Calculated properties

Ca6La3Al2GaN3 [C2/m, monoclinic]; SG4 (remark: doubtful: it includes the strain energy of another functional's geometry); energy of mixing ΔE_mix (reference states: Ca2LaAlN and Ca2LaGaN, both in space group P4/mmm) 0.398 meV per atom